DFT results

HoO2PrTe (I4mm, tetragonal), temperature: 300 by r2SCAN → r2SCAN Boltzmann-transport lattice thermal conductivity κl along the best-conducting direction at 300 K 6.17 W/(m K), isotope-pure κph at T = 300 K, averaged over directions (BTE, r2SCAN) 4.71 W/(m K), four-phonon scattering rate of heat-carrying phonons normalized to their total rate at 300 K (Boltzmann equation, r2SCAN functional) 12 %, r2SCAN BTE mean free path Λ50 at 50% thermal conductivity accumulation at 300 K 7.1 nm
O5Pb2Te (C2/c, monoclinic), temperature: 300 by r2SCAN → r2SCAN Boltzmann-transport lattice thermal conductivity κl along the best-conducting direction at 300 K 1.97 W/(m K), lowest principal lattice thermal conductivity at 300 K from the phonon Boltzmann equation with r2SCAN force constants 1.09 W/(m K), r2SCAN Boltzmann-transport lattice thermal conductivity anisotropy (highest/lowest direction) at 300 K 1.81, isotope-pure κph at T = 300 K, averaged over directions (BTE, r2SCAN) 1.48 W/(m K), average frequency-normalised phonon broadening at 300 K at the r2SCAN level 4.8 %, r2SCAN coherence fraction κC/(κP + κC) at 300 K 24 %
Na3TaO4 (P2/c), temperature: 300 by r2SCAN → r2SCAN Boltzmann-transport lattice thermal conductivity κl along the best-conducting direction at 300 K 4.02 W/(m K), lowest principal lattice thermal conductivity at 300 K from the phonon Boltzmann equation with r2SCAN force constants 2.37 W/(m K), r2SCAN Boltzmann-transport lattice thermal conductivity anisotropy (highest/lowest direction) at 300 K 1.69, isotope-pure κph at T = 300 K, averaged over directions (BTE, r2SCAN) 3.19 W/(m K), average frequency-normalised phonon broadening at 300 K at the r2SCAN level 2.9 %, off-diagonal share of the lattice thermal conductivity at 300 K from r2SCAN Boltzmann transport 12 %
Ce2SbON (Cmme), temperature: 300 by r2SCAN → r2SCAN Boltzmann-transport lattice thermal conductivity κl along the best-conducting direction at 300 K 9.51 W/(m K), lattice thermal conductivity along the least conductive direction at 300 K (r2SCAN) 2.67 W/(m K), ratio of the largest to the smallest principal lattice thermal conductivity at 300 K calculated with r2SCAN 3.6, isotope-pure κph at T = 300 K, averaged over directions (BTE, r2SCAN) 6.90 W/(m K), average relative linewidth ⟨Γ/ω⟩ at 300 K from the r2SCAN phonon Boltzmann equation 1.5 %, off-diagonal share of the lattice thermal conductivity at 300 K from r2SCAN Boltzmann transport 2 %
CoCu2O4Rh (P-3m1, trigonal), temperature: 300 by r2SCAN → r2SCAN Boltzmann-transport lattice thermal conductivity κl along the best-conducting direction at 300 K 66.86 W/(m K), isotope-pure κph at T = 300 K, averaged over directions (BTE, r2SCAN) 66.38 W/(m K), four-phonon scattering rate of heat-carrying phonons normalized to their total rate at 300 K (Boltzmann equation, r2SCAN functional) 13 %, r2SCAN BTE mean free path Λ50 at 50% thermal conductivity accumulation at 300 K 88.9 nm
half-Heusler lithium zinc arsenide, temperature: 300, grain: 50 by r2SCAN → r2SCAN Boltzmann-transport lattice thermal conductivity κl along the best-conducting direction at 300 K 6.59 W/(m K), isotope-pure κph at T = 300 K, averaged over directions (BTE, r2SCAN) 6.78 W/(m K), four-phonon scattering rate of heat-carrying phonons normalized to their total rate at 300 K (Boltzmann equation, r2SCAN functional) 9 %, r2SCAN BTE mean free path Λ50 at 50% thermal conductivity accumulation at 300 K 24.7 nm, ratio of polycrystalline to single-crystal lattice thermal conductivity for 50 nm grains at 300 K in r2SCAN 56 %
As2PdRbTl (Cmcm, orthorhombic), temperature: 300 by r2SCAN+rVV10 → r2SCAN Boltzmann-transport lattice thermal conductivity κl along the best-conducting direction at 300 K 0.53 W/(m K), isotope-pure κph at T = 300 K, averaged over directions (BTE, r2SCAN) 0.42 W/(m K), mean relative phonon linewidth at 300 K (dispersion-corrected r2SCAN) 6.6 %, coherence fraction κC/(κP + κC) at 300 K in vdW-corrected r2SCAN 25 %, four-phonon scattering rate of heat-carrying phonons normalized to their total rate at 300 K (Boltzmann equation, r2SCAN functional) 22 %, r2SCAN BTE mean free path Λ50 at 50% thermal conductivity accumulation at 300 K 4.3 nm
SrPtRh2O6 (Cmcm), temperature: 300 by r2SCAN → r2SCAN Boltzmann-transport lattice thermal conductivity κl along the best-conducting direction at 300 K 31.14 W/(m K), lattice thermal conductivity along the least conductive direction at 300 K (r2SCAN) 4.22 W/(m K), ratio of the largest to the smallest principal lattice thermal conductivity at 300 K calculated with r2SCAN 7.4, isotope-pure κph at T = 300 K, averaged over directions (BTE, r2SCAN) 21.09 W/(m K), average frequency-normalised phonon broadening at 300 K at the r2SCAN level 0.6 %, off-diagonal share of the lattice thermal conductivity at 300 K from r2SCAN Boltzmann transport 1 %
cubic strontium fluoride (Fm-3m, cubic) by r2SCAN → r2SCAN Boltzmann-transport lattice thermal conductivity κl along the best-conducting direction at 300 K 10.07 W/(m K), r2SCAN BTE mean free path Λ50 at 50% thermal conductivity accumulation at 300 K 21.1 nm, isotope-pure κph at T = 300 K, averaged over directions (BTE, r2SCAN) 10.08 W/(m K), four-phonon scattering rate of heat-carrying phonons normalized to their total rate at 300 K (Boltzmann equation, r2SCAN functional) 9 %
osmium disulfide (Pnnm, orthorhombic), temperature: 300, grain: 50 by r2SCAN → r2SCAN Boltzmann-transport lattice thermal conductivity κl along the best-conducting direction at 300 K 52.37 W/(m K), lowest principal lattice thermal conductivity at 300 K from the phonon Boltzmann equation with r2SCAN force constants 29.15 W/(m K), r2SCAN Boltzmann-transport lattice thermal conductivity anisotropy (highest/lowest direction) at 300 K 1.80, isotope-pure κph at T = 300 K, averaged over directions (BTE, r2SCAN) 40.31 W/(m K), average relative linewidth ⟨Γ/ω⟩ at 300 K from the r2SCAN phonon Boltzmann equation 0.4 %, off-diagonal share of the lattice thermal conductivity at 300 K from r2SCAN Boltzmann transport 0.0 %
FePS (P2_1/c, monoclinic), temperature: 300 by r2SCAN → r2SCAN Boltzmann-transport lattice thermal conductivity κl along the best-conducting direction at 300 K 56.67 W/(m K), isotope-pure κph at T = 300 K, averaged over directions (BTE, r2SCAN) 56.73 W/(m K), four-phonon scattering rate of heat-carrying phonons normalized to their total rate at 300 K (Boltzmann equation, r2SCAN functional) 4 %, r2SCAN BTE mean free path Λ50 at 50% thermal conductivity accumulation at 300 K 69.5 nm
platinum dioxide (Fd-3m, cubic), temperature: 300, grain: 20 by r2SCAN → r2SCAN Boltzmann-transport lattice thermal conductivity κl along the best-conducting direction at 300 K 95.15 W/(m K), isotope-pure κph at T = 300 K, averaged over directions (BTE, r2SCAN) 99.22 W/(m K), four-phonon scattering rate of heat-carrying phonons normalized to their total rate at 300 K (Boltzmann equation, r2SCAN functional) 5 %, r2SCAN BTE mean free path Λ50 at 50% thermal conductivity accumulation at 300 K 264.1 nm
O4PdPtRa (Pnma, orthorhombic), temperature: 300 by r2SCAN → r2SCAN Boltzmann-transport lattice thermal conductivity κl along the best-conducting direction at 300 K 17.00 W/(m K), isotope-pure κph at T = 300 K, averaged over directions (BTE, r2SCAN) 9.54 W/(m K), four-phonon scattering rate of heat-carrying phonons normalized to their total rate at 300 K (Boltzmann equation, r2SCAN functional) 3 %, r2SCAN BTE mean free path Λ50 at 50% thermal conductivity accumulation at 300 K 21.7 nm, aa component of the lattice thermal conductivity tensor at 300 K (BTE with r2SCAN force constants) 3.29 W/(m K), b-axis κl at T = 300 K obtained by solving the BTE with the r²SCAN functional 17.00 W/(m K)
AlO3Rh (R3m, rhombohedral), temperature: 300, grain: 20 by r2SCAN → r2SCAN Boltzmann-transport lattice thermal conductivity κl along the best-conducting direction at 300 K 113.23 W/(m K), lowest principal lattice thermal conductivity at 300 K from the phonon Boltzmann equation with r2SCAN force constants 49.06 W/(m K), r2SCAN Boltzmann-transport lattice thermal conductivity anisotropy (highest/lowest direction) at 300 K 2.31, isotope-pure κph at T = 300 K, averaged over directions (BTE, r2SCAN) 91.96 W/(m K), average relative linewidth ⟨Γ/ω⟩ at 300 K from the r2SCAN phonon Boltzmann equation 0.4 %, off-diagonal share of the lattice thermal conductivity at 300 K from r2SCAN Boltzmann transport 0.0 %
ScAlCO (R-3m), temperature: 300 by r2SCAN → r2SCAN Boltzmann-transport lattice thermal conductivity κl along the best-conducting direction at 300 K 17.37 W/(m K), isotope-pure κph at T = 300 K, averaged over directions (BTE, r2SCAN) 17.33 W/(m K), four-phonon scattering rate of heat-carrying phonons normalized to their total rate at 300 K (Boltzmann equation, r2SCAN functional) 5 %, r2SCAN BTE mean free path Λ50 at 50% thermal conductivity accumulation at 300 K 75.0 nm
Ac2MgO6Sn (P2_1/c, monoclinic), temperature: 300 by r2SCAN → r2SCAN Boltzmann-transport lattice thermal conductivity κl along the best-conducting direction at 300 K 3.96 W/(m K), lowest principal lattice thermal conductivity at 300 K from the phonon Boltzmann equation with r2SCAN force constants 3.10 W/(m K), r2SCAN Boltzmann-transport lattice thermal conductivity anisotropy (highest/lowest direction) at 300 K 1.28, isotope-pure κph at T = 300 K, averaged over directions (BTE, r2SCAN) 3.59 W/(m K), average frequency-normalised phonon broadening at 300 K at the r2SCAN level 3.0 %, off-diagonal share of the lattice thermal conductivity at 300 K from r2SCAN Boltzmann transport 11 %
CaF6LaNa (P3, trigonal), temperature: 300 by r2SCAN → r2SCAN Boltzmann-transport lattice thermal conductivity κl along the best-conducting direction at 300 K 2.77 W/(m K), lowest principal lattice thermal conductivity at 300 K from the phonon Boltzmann equation with r2SCAN force constants 2.00 W/(m K), r2SCAN Boltzmann-transport lattice thermal conductivity anisotropy (highest/lowest direction) at 300 K 1.39, isotope-pure κph at T = 300 K, averaged over directions (BTE, r2SCAN) 2.26 W/(m K), average relative linewidth ⟨Γ/ω⟩ at 300 K from the r2SCAN phonon Boltzmann equation 3.8 %, off-diagonal share of the lattice thermal conductivity at 300 K from r2SCAN Boltzmann transport 18 %
calcium metaniobate (Pbcn, orthorhombic), temperature: 300 by r2SCAN → r2SCAN Boltzmann-transport lattice thermal conductivity κl along the best-conducting direction at 300 K 5.60 W/(m K), isotope-pure κph at T = 300 K, averaged over directions (BTE, r2SCAN) 3.85 W/(m K), four-phonon scattering rate of heat-carrying phonons normalized to their total rate at 300 K (Boltzmann equation, r2SCAN functional) 8 %, r2SCAN BTE mean free path Λ50 at 50% thermal conductivity accumulation at 300 K 17.2 nm
Cu4S4Ti (I-42m, tetragonal) by r2SCAN → r2SCAN Boltzmann-transport lattice thermal conductivity κl along the best-conducting direction at 300 K 3.99 W/(m K), r2SCAN BTE mean free path Λ50 at 50% thermal conductivity accumulation at 300 K 70.5 nm, isotope-pure κph at T = 300 K, averaged over directions (BTE, r2SCAN) 3.69 W/(m K), four-phonon scattering rate of heat-carrying phonons normalized to their total rate at 300 K (Boltzmann equation, r2SCAN functional) 13 %
CaO4Rh2 (Pnma, orthorhombic) by r2SCAN → r2SCAN Boltzmann-transport lattice thermal conductivity κl along the best-conducting direction at 300 K 25.54 W/(m K), r2SCAN BTE mean free path Λ50 at 50% thermal conductivity accumulation at 300 K 43.3 nm, isotope-pure κph at T = 300 K, averaged over directions (BTE, r2SCAN) 14.33 W/(m K), four-phonon scattering rate of heat-carrying phonons normalized to their total rate at 300 K (Boltzmann equation, r2SCAN functional) 19 %
K2PdAs2 (Cmcm), temperature: 300 by r2SCAN+rVV10 → r2SCAN Boltzmann-transport lattice thermal conductivity κl along the best-conducting direction at 300 K 1.20 W/(m K), isotope-pure κph at T = 300 K, averaged over directions (BTE, r2SCAN) 0.93 W/(m K), mean relative phonon linewidth at 300 K (dispersion-corrected r2SCAN) 4.2 %, coherence fraction κC/(κP + κC) at 300 K in vdW-corrected r2SCAN 11 %, four-phonon scattering rate of heat-carrying phonons normalized to their total rate at 300 K (Boltzmann equation, r2SCAN functional) 10 %, r2SCAN BTE mean free path Λ50 at 50% thermal conductivity accumulation at 300 K 17.9 nm
HfN2SeZr (P-3m1, trigonal), temperature: 300 by r2SCAN → r2SCAN Boltzmann-transport lattice thermal conductivity κl along the best-conducting direction at 300 K 17.20 W/(m K), isotope-pure κph at T = 300 K, averaged over directions (BTE, r2SCAN) 14.14 W/(m K), four-phonon scattering rate of heat-carrying phonons normalized to their total rate at 300 K (Boltzmann equation, r2SCAN functional) 5 %, r2SCAN BTE mean free path Λ50 at 50% thermal conductivity accumulation at 300 K 35.6 nm
Cu3K3P2 (R-3m, rhombohedral), temperature: 300 by r2SCAN+rVV10 → r2SCAN Boltzmann-transport lattice thermal conductivity κl along the best-conducting direction at 300 K 1.46 W/(m K), lowest principal lattice thermal conductivity at 300 K from the phonon Boltzmann equation with r2SCAN force constants 1.23 W/(m K), r2SCAN Boltzmann-transport lattice thermal conductivity anisotropy (highest/lowest direction) at 300 K 1.19, isotope-pure κph at T = 300 K, averaged over directions (BTE, r2SCAN) 1.39 W/(m K), mean relative phonon linewidth at 300 K (dispersion-corrected r2SCAN) 3.0 %, coherence fraction κC/(κP + κC) at 300 K in vdW-corrected r2SCAN 12 %
B2S4Sr (I422, tetragonal), temperature: 300 by r2SCAN → r2SCAN Boltzmann-transport lattice thermal conductivity κl along the best-conducting direction at 300 K 22.10 W/(m K), lattice thermal conductivity along the least conductive direction at 300 K (r2SCAN) 3.59 W/(m K), ratio of the largest to the smallest principal lattice thermal conductivity at 300 K calculated with r2SCAN 6.2, isotope-pure κph at T = 300 K, averaged over directions (BTE, r2SCAN) 10.15 W/(m K), average frequency-normalised phonon broadening at 300 K at the r2SCAN level 1.3 %, off-diagonal share of the lattice thermal conductivity at 300 K from r2SCAN Boltzmann transport 3 %
thorium nitride fluoride (R-3m, rhombohedral), temperature: 300 by r2SCAN → r2SCAN Boltzmann-transport lattice thermal conductivity κl along the best-conducting direction at 300 K 10.33 W/(m K), lowest principal lattice thermal conductivity at 300 K from the phonon Boltzmann equation with r2SCAN force constants 4.69 W/(m K), r2SCAN Boltzmann-transport lattice thermal conductivity anisotropy (highest/lowest direction) at 300 K 2.20, isotope-pure κph at T = 300 K, averaged over directions (BTE, r2SCAN) 8.45 W/(m K), average relative linewidth ⟨Γ/ω⟩ at 300 K from the r2SCAN phonon Boltzmann equation 1.6 %, off-diagonal share of the lattice thermal conductivity at 300 K from r2SCAN Boltzmann transport 2 %
Mg2P2Pb (P-3m1, trigonal), temperature: 300 by r2SCAN → r2SCAN Boltzmann-transport lattice thermal conductivity κl along the best-conducting direction at 300 K 1.95 W/(m K), isotope-pure κph at T = 300 K, averaged over directions (BTE, r2SCAN) 1.75 W/(m K), four-phonon scattering rate of heat-carrying phonons normalized to their total rate at 300 K (Boltzmann equation, r2SCAN functional) 26 %, r2SCAN BTE mean free path Λ50 at 50% thermal conductivity accumulation at 300 K 3.6 nm
CdRbSb (P2_13, cubic), temperature: 300 by r2SCAN → r2SCAN Boltzmann-transport lattice thermal conductivity κl along the best-conducting direction at 300 K 0.68 W/(m K), lowest principal lattice thermal conductivity at 300 K from the phonon Boltzmann equation with r2SCAN force constants 0.68 W/(m K), r2SCAN Boltzmann-transport lattice thermal conductivity anisotropy (highest/lowest direction) at 300 K 1.00, isotope-pure κph at T = 300 K, averaged over directions (BTE, r2SCAN) 0.68 W/(m K), average relative linewidth ⟨Γ/ω⟩ at 300 K from the r2SCAN phonon Boltzmann equation 3.4 %, off-diagonal share of the lattice thermal conductivity at 300 K from r2SCAN Boltzmann transport 12 %
Pd2O3F2 (C2/m), temperature: 300 by r2SCAN → r2SCAN Boltzmann-transport lattice thermal conductivity κl along the best-conducting direction at 300 K 66.31 W/(m K), lattice thermal conductivity along the least conductive direction at 300 K (r2SCAN) 7.29 W/(m K), ratio of the largest to the smallest principal lattice thermal conductivity at 300 K calculated with r2SCAN 9.1, isotope-pure κph at T = 300 K, averaged over directions (BTE, r2SCAN) 30.29 W/(m K), average frequency-normalised phonon broadening at 300 K at the r2SCAN level 0.5 %, four-phonon scattering rate of heat-carrying phonons normalized to their total rate at 300 K (Boltzmann equation, r2SCAN functional) 9 %
LiP5Si2 (C2/m, monoclinic), temperature: 300 by r2SCAN+rVV10 → r2SCAN Boltzmann-transport lattice thermal conductivity κl along the best-conducting direction at 300 K 32.95 W/(m K), lattice thermal conductivity along the least conductive direction at 300 K (dispersion-corrected r2SCAN) 2.44 W/(m K), lattice thermal conductivity anisotropy κ_max/κ_min at 300 K (dispersion-corrected r2SCAN) 13.5, isotope-pure κph at T = 300 K, averaged over directions (BTE, r2SCAN) 14.05 W/(m K), mean relative phonon linewidth at 300 K (dispersion-corrected r2SCAN) 1.2 %, off-diagonal share of the lattice thermal conductivity at 300 K from r2SCAN Boltzmann transport 1 %
BBe2CuS4 (Pmn2_1, orthorhombic), temperature: 300 by r2SCAN → r2SCAN Boltzmann-transport lattice thermal conductivity κl along the best-conducting direction at 300 K 19.39 W/(m K), isotope-pure κph at T = 300 K, averaged over directions (BTE, r2SCAN) 18.06 W/(m K), four-phonon scattering rate of heat-carrying phonons normalized to their total rate at 300 K (Boltzmann equation, r2SCAN functional) 5 %, r2SCAN BTE mean free path Λ50 at 50% thermal conductivity accumulation at 300 K 318.1 nm
NaSrLaBr6 (P3), temperature: 300 by r2SCAN → r2SCAN Boltzmann-transport lattice thermal conductivity κl along the best-conducting direction at 300 K 1.07 W/(m K), isotope-pure κph at T = 300 K, averaged over directions (BTE, r2SCAN) 0.84 W/(m K), four-phonon scattering rate of heat-carrying phonons normalized to their total rate at 300 K (Boltzmann equation, r2SCAN functional) 10 %, r2SCAN BTE mean free path Λ50 at 50% thermal conductivity accumulation at 300 K 5.9 nm
RbAgCdS2 (P21/c), temperature: 300 by r2SCAN+rVV10 → r2SCAN Boltzmann-transport lattice thermal conductivity κl along the best-conducting direction at 300 K 0.62 W/(m K), isotope-pure κph at T = 300 K, averaged over directions (BTE, r2SCAN) 0.59 W/(m K), four-phonon scattering rate of heat-carrying phonons normalized to their total rate at 300 K (Boltzmann equation, r2SCAN functional) 17 %, r2SCAN BTE mean free path Λ50 at 50% thermal conductivity accumulation at 300 K 24.0 nm